Computed values

optB88-vdW//rev-vdW-DF2 gives the Si2H6* → SiH3SiH2* + H* step on Si-terminated NbSi2(10-12) at a N(CH3)2 precoverage of 3.9 nm⁻² (1.53 nm² cell) (remark: the same calculation in rev-vdW-DF2 missed its lab check on clean surfaces' barriers; the layer rearranges into a higher form than its reference, and a lower one may exist) a transition-state level on the energy profile, with the gas-phase reactant as zero of -0.20 eV and a transition-state energy relative to that on the clean surface, both referenced to the gas phase of 0.60 eV. RPBE//rev-vdW-DF2 gives the reaction Si2Cl6* → 2 SiCl3* on Si/Ti-terminated C54-TiSi2(131) (axes a < b < c) (remark: the path may rise further; only an estimate, as no saddle converged) a transition-state level on the energy profile, with the gas-phase reactant as zero of 0.99 eV. optB88-vdW//rev-vdW-DF2 predicts that CH3OH* → CH2OH* + H* on Ru(0001) precovered with 9.8 CO/nm² (1.02 nm² cell) (remark: the same calculation in rev-vdW-DF2 missed its lab check on clean surfaces' barriers; any barrier to entering the layer is left out) has a transition-state level on the energy profile, with the gas-phase reactant as zero of 0.18 eV. RPBE//rev-vdW-DF2 gives the reaction Mo(C6H6)2* → Mo(cyclo[CCHCHCHCHCH])(C6H6)* + H* on Mo(321) precovered with 1.2 C6H6 per nm² (1.67 nm² cell) (remark: DFT didn't follow the whole path) a transition-state level on the energy profile, with the gas-phase reactant as zero of -0.47 eV. RPBE//rev-vdW-DF2 predicts that decomposition of CH4* to CH3* + H* on Co/Si-terminated CoSi(100) preloaded with 6.8 CH3/nm² (1.17 nm² cell) has a transition-state level on the energy profile, with the gas-phase reactant as zero of 1.59 eV and a transition-state energy relative to that on the clean surface, both referenced to the gas phase of 0.64 eV. optB88-vdW//rev-vdW-DF2 predicts that the CH3CH(CH3)OH* → CH3C(CH3)OH* + H* step on rhodium(111) carrying 2.5 preadsorbed N,N'-dimethylacetamidinate (Me-amd) ligands per nm² (1.57 nm² cell, Me-amd: N,N'-dimethylacetamidinate) (remark: the same calculation in rev-vdW-DF2 missed its lab check on clean surfaces' barriers; any barrier to entering the layer is left out) has a transition-state level on the energy profile, with the gas-phase reactant as zero of 0.17 eV. RPBE//rev-vdW-DF2 gives the reaction NiCp2* → Ni(cyclo[CCHCHCHCH])(Cp)* + H* on Ni/Si-terminated NiSi(111) precovered with 5.2 CH3 per nm² (1.54 nm² cell) (remark: the barrier may be too high, as the path starts above the reactants' lowest state; the layer rearranges into a higher form than its reference, and a lower one may exist) a transition-state level on the energy profile, with the gas-phase reactant as zero of 2.74 eV and a transition-state energy relative to that on the clean surface, both referenced to the gas phase of 2.28 eV. rev-vdW-DF2 gives (CH3)2NNH2* → CH3N(CH2)NH2* + H* on Cp-precovered Ir(111) (1.9 Cp/nm²) (1.61 nm² cell) (remark: this method missed its lab check on clean surfaces' barriers; the layer has a lower arrangement that the search missed; any barrier to entering the layer is left out) a transition-state level on the energy profile, with the gas-phase reactant as zero of -0.57 eV. r2SCAN+rVV10//rev-vdW-DF2 predicts that the reaction Cu(P(CH3)3)(acac)* → Cu(acac)* + P(CH3)3* on Al-terminated θ-CuAl2(001) precovered with 5.5 CH3 per nm² (1.83 nm² cell, acac: acetylacetonate) (remark: the same calculation in rev-vdW-DF2 missed its lab check on clean surfaces' barriers; the saddle has no imaginary mode on a rigid slab; the surface itself rearranges; the layer rearranges into a higher form than its reference, and a lower one may exist; further bonds break past the saddle) has a transition-state level on the energy profile, with the gas-phase reactant as zero of -1.90 eV. r2SCAN+rVV10//rev-vdW-DF2 gives the reaction SiH3CH3* → CH3* + SiH3* on Si-terminated TaSi2(10-12) precovered with 3.9 N(CH3)2 per nm² (1.53 nm² cell) (remark: the same calculation in rev-vdW-DF2 missed its lab check on clean surfaces' barriers; the layer rearranges into a higher form than its reference, and a lower one may exist; only an estimate, as no saddle converged) a transition-state level on the energy profile, with the gas-phase reactant as zero of 1.95 eV. RPBE//rev-vdW-DF2 gives the reaction ScCp3* → ScCp2* + (Cp)* on Al/Sc-terminated Al3Sc(111) precovered with 6.9 CH3 per nm² (2.03 nm² cell) (remark: the surface itself rearranges; the layer rearranges into a higher form than its reference, and a lower one may exist; any barrier to entering the layer is left out; only an estimate, as no saddle converged) a transition-state level on the energy profile, with the gas-phase reactant as zero of 1.78 eV. rev-vdW-DF2 predicts that the reaction SiCl3OH* → SiCl2OH* + Cl* on Si-terminated Mo3Si(110) precovered with 11.8 O per nm² (1.35 nm² cell) (remark: this method missed its lab check on clean surfaces' barriers; the layer has a lower arrangement that the search missed; the surface itself rearranges) has a transition-state level on the energy profile, with the gas-phase reactant as zero of 0.32 eV. RPBE//rev-vdW-DF2 gives the reaction Co(iPr-dad)2* → Co(CH3CH(CH3)NCHCNCH(CH3)CH3)(iPr-dad)* + H* on Co/Si-terminated CoSi2(110) (iPr-dad: 1,4-diisopropyl-1,4-diazabutadiene) a transition-state level on the energy profile, with the gas-phase reactant as zero of 1.61 eV. optB88-vdW//rev-vdW-DF2 predicts that the reaction Al(CH3CH(CH2)CH3)3* → Al(CH3CH(CH2)CH3)2* + CH3CH(CH2)CH3* on Al-terminated RuAl(100) precovered with 1.9 (EtCp) per nm² (1.61 nm² cell) (remark: the same calculation in rev-vdW-DF2 missed its lab check on clean surfaces' barriers; counts from the reactant's rearranged layer; the top may be too high, as its layer is in a higher form than the reactant's; the search may have missed a lower arrangement of the layer; any barrier to entering the layer is left out) has a transition-state level on the energy profile, with the gas-phase reactant as zero of -0.60 eV.